Computed values

Mg3BeSeTe3 [Pmm2] was studied in DFT (PBEsol), where its low-frequency dielectric constant equals 8.3.

Within DFT (r2SCAN), PbSc2RuO6 [R3] (+1% biaxial strain in the (0001) plane) (remark: without LO-TO splitting) is found to have an ω_max(Γ) of 623 cm-1.

V7Cr [I4/mmm] (-1.5% biaxial strain in the (001) plane) was studied in DFT (r2SCAN), where its lattice parameter a equals 4.118 Å, its cell length c equals 12.06 Å, its density equals 6.632 g/cm^3, its mean distance to the closest neighbouring atom equals 2.539 Å, its shortest center-to-vertex distance in the Cr coordination polyhedron equals 2.530 Å and its longest Cr bond length in the first coordination shell equals 2.530 Å.

cubic RhGa3 [Pm-3m] was studied in SCAN (remark: doubtful), where its ⟨vF⟩ equals 4.321 10⁵ m/s.

Within PET-OMat-S (machine-learned potential), tetragonal Cu4Si [I-42m] is found to have a lowest optical phonon frequency at Γ (imaginary shown as negative) of 58.15 cm-1.

Within MS0, cubic SnCoGe [F-43m] is found to have a DOS within ~0.2 eV of EF of 0.505 states/eV per atom and a ⟨vF⟩ of 5.910 10⁵ m/s.

Within hybrid DFT (HSE06), rhombohedral Ag3NbS3Se [R3m] is found to have a volume per atom of 29.1 Å³/atom.

GaCl [Cmcm] was studied in HSE06+D3(BJ) (remark: doubtful: it relaxed to a cell whose proportions differ from the given one's by over 8%), where its calculated E_gap equals 1.28 eV.

Within DFT (PBEsol), cubic CuSnBi [F-43m] is found to have a lowest optical phonon frequency at Γ (imaginary shown as negative) of 87.00 cm-1.

Within hybrid DFT (HSE06), fluorite CdF2 [Fm-3m] (-1.5% strain applied along the [111] axis) is found to have a calculated E_gap of 5.16 eV. Experimentally, unstrained CdF2 (cubic fluorite, Fm-3m) has a band gap of 8.0 eV.

β-SrCN2 [R-3m] (8 GPa) was studied in rev-vdW-DF2, where its hole effective mass (harmonic mean over directions) equals 0.767 m_e.

Within DFT (r2SCAN), Sr2CuAuO4 [P4/mmm] (remark: without LO-TO splitting) is found to have an ω_max(Γ) of 686 cm-1.

Within mBEEF, tetragonal HfRu2Ti [P4/mmm] is found to have a DOS within ~0.2 eV of EF of 0.223 states/eV per atom.

Within DFT-LDA, cubic Hf3ZrO8 [P-43m] is found to have a volume per atom of 10.5 Å³/atom.

Within DFT (r2SCAN), orthorhombic InGa2P3 [Cmc21] (under biaxial strain of -2.4% in the (100) plane) is found to have a lattice parameter a of 4.003 Å, a b of 20.07 Å, a cell length c of 6.352 Å, a density of 4.519 g/cm^3, a mean distance to the closest neighbouring atom of 2.357 Å and a shortest center-to-vertex distance in the P coordination polyhedron of 2.320 Å.

Within PBEsol+DMFT, cubic HfZrMo2 [Fm-3m] (keeping the HfTaMo2 lattice) is found to have a calculated E_gap of 0.00 eV.